DFT results

cubic double perovskite barium magnesium tungstate, electron self-trapping by r2SCAN meta-GGA -> trapping energy 0.35 eV, level below conduction band 1.27 eV, distortion energy 0.92 eV
moskvinite-(Y) (KNa$_2$YSi$_6$O$_{15}$), electron self-trapping by r2SCAN meta-GGA (remark: no self-trapped carrier was found) -> trapping energy 0.00 eV
Mg$_3$CdTe$_4$ [P$\bar{4}$m2, #115], electron self-trapping by r2SCAN+rVV10 (remark: no self-trapped carrier was found) -> trapping energy 0.00 eV
Be$_2$GeSiAs$_4$ [I$\bar{4}$, #82], electron self-trapping by r2SCAN meta-GGA (remark: no self-trapped carrier was found) -> trapping energy 0.00 eV
Sr$_2$GeO$_4$ (strontium orthogermanate) [Fddd, #70], electron self-trapping by r2SCAN meta-GGA -> trapping energy 0.06 eV, level below conduction band 2.33 eV, distortion energy 2.27 eV
LaAgOS (lanthanum silver oxysulfide) [P4/nmm, #129], electron self-trapping by r2SCAN meta-GGA (remark: The perfect crystal gains by a distortion that a defect or a carrier set off in another calculation, so it is probably unstable at 0 K, and these numbers are for the undistorted form; no self-trapped carrier was found) -> trapping energy 0.00 eV
Ag$_2$In$_2$SeS$_3$ [C2, #5], self-trapped hole (STH) by r2SCAN+rVV10 (remark: no self-trapped carrier was found) -> trapping energy 0.00 eV
AgCuGeSe$_3$ [Cc, #9], self-trapped hole (STH) by r2SCAN meta-GGA (remark: no self-trapped carrier was found) -> trapping energy 0.00 eV
SrTe$_3$O$_8$ [P4$_2$/m, #84], electron self-trapping by r2SCAN meta-GGA -> trapping energy 0.70 eV, level below conduction band 1.79 eV, distortion energy 1.09 eV
Sn$_2$P$_2$Se$_6$ (tin selenohypodiphosphate) [P2$_1$/c, #14], self-trapped hole (STH) by r2SCAN+rVV10 (remark: no self-trapped carrier was found) -> trapping energy 0.00 eV
cubic boron arsenide, electron self-trapping by r2SCAN meta-GGA (remark: no self-trapped carrier was found) -> trapping energy 0.00 eV
InGa$_7$As$_8$ [F$\bar{4}$3m, #216], electron self-trapping by r2SCAN meta-GGA (remark: no self-trapped carrier was found) -> trapping energy 0.00 eV
tetragonal germania, self-trapped hole (STH) by r2SCAN meta-GGA -> trapping energy 0.02 eV, level above valence band 0.70 eV, distortion energy 0.68 eV
ceria (cerium dioxide), self-trapped hole (STH) by r2SCAN meta-GGA -> trapping energy 0.09 eV, level above valence band 0.76 eV, distortion energy 0.67 eV, hopping barrier 0.03 eV
KTaS$_5$ [P2$_1$/c, #14], electron self-trapping by r2SCAN meta-GGA -> trapping energy 0.23 eV, level below conduction band 1.12 eV, distortion energy 0.89 eV
SrCaSi [Pnma, #62], self-trapped hole (STH) by r2SCAN meta-GGA (remark: no self-trapped carrier was found) -> trapping energy 0.00 eV
RbDyO$_2$ [R$\bar{3}$m, #166], self-trapped hole (STH) by r2SCAN meta-GGA -> trapping energy 0.49 eV, level above valence band 1.33 eV, distortion energy 0.84 eV
LaSbS2Br2 [P21/c], self-trapped hole by r2SCAN+rVV10 -> trapping energy 0.19 eV, level above valence band 0.77 eV, distortion energy 0.58 eV
ZnGaAsS [R3m], self-trapped hole by r2SCAN meta-GGA (remark: no self-trapped carrier was found) -> trapping energy 0.00 eV
HgGa$_4$As$_4$Se [R3m, #160], self-trapped hole (STH) by r2SCAN+rVV10 (remark: no self-trapped carrier was found) -> trapping energy 0.00 eV
NbFeSb [F-43m], self-trapped electron by r2SCAN meta-GGA (remark: no self-trapped carrier was found) -> trapping energy 0.00 eV
Y$_2$TeSe$_2$ [Immm, #71], electron self-trapping by r2SCAN+rVV10 (remark: no self-trapped carrier was found) -> trapping energy 0.00 eV
YBO$_2$Se [Cmc2$_1$, #36], electron self-trapping by r2SCAN meta-GGA (remark: no self-trapped carrier was found) -> trapping energy 0.00 eV
SrSi7N10 [Pc], self-trapped hole by r2SCAN meta-GGA -> trapping energy 0.60 eV, level above valence band 1.67 eV, distortion energy 1.07 eV
Sr$_6$YRh(BO$_3$)$_6$ [R$\bar{3}$, #148], self-trapped hole (STH) by r2SCAN meta-GGA -> trapping energy 0.83 eV, level above valence band 1.74 eV, distortion energy 0.91 eV
Cu$_2$InAlSe$_4$ [I$\bar{4}$2m, #121], electron self-trapping by r2SCAN meta-GGA (remark: no self-trapped carrier was found) -> trapping energy 0.00 eV
Sr(NO$_3$)$_2$ (strontium nitrate) [Pa$\bar{3}$, #205], self-trapped hole (STH) by r2SCAN meta-GGA -> trapping energy 1.00 eV, level above valence band 1.98 eV, distortion energy 0.98 eV, hopping barrier 0.40 eV
ZnTe (zinc telluride), self-trapped hole (STH) by r2SCAN+rVV10 (remark: no self-trapped carrier was found) -> trapping energy 0.00 eV
MgCd4Te5 [R3m], self-trapped hole by r2SCAN+rVV10 (remark: no self-trapped carrier was found) -> trapping energy 0.00 eV
CuGaOS [P2$_1$/c, #14], self-trapped hole (STH) by r2SCAN meta-GGA (remark: no self-trapped carrier was found) -> trapping energy 0.00 eV
C$_{19}$H$_{20}$O [Cmc2$_1$, #36], self-trapped hole (STH) by r2SCAN+rVV10 -> trapping energy 0.07 eV, level above valence band 0.22 eV, distortion energy 0.15 eV
CaGe(BO$_3$)$_2$ [R$\bar{3}$, #148], self-trapped hole (STH) by r2SCAN meta-GGA -> trapping energy 0.85 eV, level above valence band 2.22 eV, distortion energy 1.37 eV, hopping barrier 0.06 eV